Computed values

We ran MS0 on GaAl5 [No. 187] (remark: doubtful) and found that its electronic DOS in a window of about ±0.2 eV centered on the Fermi energy is 0.362 states/eV per atom.
We ran r²SCAN+D3(BJ) on the (110) surface of SrTl [Pm-3m] (8.5 Å film) and found that its electronic DOS in a window of about ±0.2 eV centered on the Fermi energy is 0.770 states/eV per atom.
We ran N12 on the (110) surface of Ru3B [Cmcm] (13.3 Å film) and found that its electronic DOS in a window of about ±0.2 eV centered on the Fermi energy is 0.995 states/eV per atom.
We ran rVV10 on TaRu3Al2 (110) [No. 123] (4.3 Å thick layer) and found that its electronic DOS in a window of about ±0.2 eV centered on the Fermi energy is 1.255 states/eV per atom.
When TiFe3Al2 [No. 123] is calculated with PBEsol, the electronic DOS in a window of about ±0.2 eV centered on the Fermi energy is 0.971 states/eV per atom, the spin polarization around the Fermi energy is -55.01 %, the Voigt–Reuss–Hill shear modulus is 107.1 GPa, the Young's modulus E in the Hill approximation is 271.2 GPa, the elastic stiffness c11 is 322.6 GPa and the elastic stiffness c12 is 121.1 GPa.
When CrIr5 (010) [No. 65] (11.4 Å thick layer) is calculated with HSE12, the electronic DOS in a window of about ±0.2 eV centered on the Fermi energy is 0.553 states/eV per atom, the spin polarization around the Fermi energy is 22.46 % and the maximum local spin moment is 2.940 μ_B.
When Ti3VC3 (001) [No. 63] (6.5 Å thick layer) is calculated with LDA, the electronic DOS in a window of about ±0.2 eV centered on the Fermi energy is 0.544 states/eV per atom.
We ran r2SCAN on VGa3 (100) [No. 139] (5.5 Å thick layer) (remark: doubtful: the cell may not be fully relaxed) and found that its electronic DOS in a window of about ±0.2 eV centered on the Fermi energy is 0.607 states/eV per atom, its spin polarization around the Fermi energy is -8.24 % and its maximum local spin moment is 1.932 μ_B.
We ran r²SCAN+SOC on Zr2S (11-20) [No. 164] (3.5 Å thick layer) and found that its electronic DOS in a window of about ±0.2 eV centered on the Fermi energy is 1.552 states/eV per atom.
We ran HSE06 on PdBiAs (001) [No. 198] (9.5 Å thick layer) and found that its electronic DOS in a window of about ±0.2 eV centered on the Fermi energy is 0.320 states/eV per atom.
When MnCuGa [No. 187] is calculated with HSE06, the electronic DOS in a window of about ±0.2 eV centered on the Fermi energy is 0.342 states/eV per atom, the spin polarization around the Fermi energy is -53.17 % and the maximum local spin moment is 4.047 μ_B.
When Au2AgCuIn [No. 160] is calculated with r2SCAN, the electronic DOS in a window of about ±0.2 eV centered on the Fermi energy is 0.284 states/eV per atom.
We ran rev-vdW-DF2 on the (100) surface of ZrCuSi2 [P4/nmm] (5.5 Å film) and found that its electronic DOS in a window of about ±0.2 eV centered on the Fermi energy is 0.537 states/eV per atom.
When Mg2LaAs2 (11-20) [No. 164] (10.9 Å thick layer) is calculated with r2SCAN, the electronic DOS in a window of about ±0.2 eV centered on the Fermi energy is 0.398 states/eV per atom.
When a (11-20) surface slab of Y3C (approximately 7 Å thick, with Sc on the outermost Y sites) is calculated with HSE06, the electronic DOS in a window of about ±0.2 eV centered on the Fermi energy is 0.558 states/eV per atom.
We ran MS-B86bl on Sc4Co2Au (0001) [No. 166] (14.2 Å thick layer) and found that its electronic DOS in a window of about ±0.2 eV centered on the Fermi energy is 0.627 states/eV per atom.
When the (010) surface of Pd2In [Pnma] (4.2 Å film) is calculated with r2SCAN (remark: doubtful: the cells may differ in a second way, such as a distortion that only some of them made, so their differences needn't come from the stated change), the electronic DOS in a window of about ±0.2 eV centered on the Fermi energy is 0.445 states/eV per atom.
When a (10-10) film of Sr2RhGa6 (about 10 Å thick (on the ordered crystal's own axes), with Al for the outermost Ga) is calculated with r2SCAN, the electronic DOS in a window of about ±0.2 eV centered on the Fermi energy is 0.415 states/eV per atom.
We ran HSE06 on the (0001) surface of Rh3In4 [R-3m] (21.7 Å film) and found that its electronic DOS in a window of about ±0.2 eV centered on the Fermi energy is 0.385 states/eV per atom.
When Si2CGe [No. 8] is calculated with r2SCAN, the electronic DOS in a window of about ±0.2 eV centered on the Fermi energy is 0.063 states/eV per atom.
When the (001) surface of Au8AgIn2 [Immm] (5.9 Å film) is calculated with WC (remark: doubtful), the electronic DOS in a window of about ±0.2 eV centered on the Fermi energy is 0.238 states/eV per atom.
We ran r2SCAN on a (010) film of IrNiO4 (about 12 Å thick ({110} on the underlying tetragonal axes), with N for the outermost O) and found that its electronic DOS in a window of about ±0.2 eV centered on the Fermi energy is 0.452 states/eV per atom, its spin polarization around the Fermi energy is 18.65 % and its maximum local spin moment is 1.433 μ_B.
When ScRu2CoGa4 (11-20) [No. 166] (6.4 Å thick layer) is calculated with PBEsol, the electronic DOS in a window of about ±0.2 eV centered on the Fermi energy is 0.774 states/eV per atom.
We ran PBEsol on YAg8 (110) [No. 139] (6.2 Å thick layer) and found that its electronic DOS in a window of about ±0.2 eV centered on the Fermi energy is 0.399 states/eV per atom.
We ran TASK on AlBiS2 [No. 13] and found that its electronic DOS in a window of about ±0.2 eV centered on the Fermi energy is 0.087 states/eV per atom.
When Pd6Sb2P (10-10) [No. 189] (18.0 Å thick layer) is calculated with PBEsol, the electronic DOS in a window of about ±0.2 eV centered on the Fermi energy is 0.455 states/eV per atom.
When Au2Ag7Ga2 (010) [No. 12] (4.0 Å thick layer) is calculated with r²SCAN+SOC (remark: doubtful), the electronic DOS in a window of about ±0.2 eV centered on the Fermi energy is 0.366 states/eV per atom.
We ran vdW-DF2 on SrCrF6 [No. 166] and found that its electronic DOS in a window of about ±0.2 eV centered on the Fermi energy is 0.671 states/eV per atom, its spin polarization around the Fermi energy is 100 % and its maximum local spin moment is 1.867 μ_B.
We ran PBEsol on a (100) surface slab of Nb8V2Mo (thickness ≈ 8 Å, indices referred to the ordered cell, W substituted for the outermost V) (remark: doubtful) and found that its electronic DOS in a window of about ±0.2 eV centered on the Fermi energy is 0.984 states/eV per atom.
When Zr3Zn4In2 (001) [No. 12] (14.7 Å thick layer) is calculated with PBEsol, the electronic DOS in a window of about ±0.2 eV centered on the Fermi energy is 0.471 states/eV per atom.
We ran r²SCAN+SOC on Rh2CuAl8 (010) [No. 12] (13.6 Å thick layer) and found that its electronic DOS in a window of about ±0.2 eV centered on the Fermi energy is 0.260 states/eV per atom.
We ran PBEsol on the (11-20) surface of Ru4RhNi [P3m1] (8.0 Å film) and found that its electronic DOS in a window of about ±0.2 eV centered on the Fermi energy is 1.521 states/eV per atom.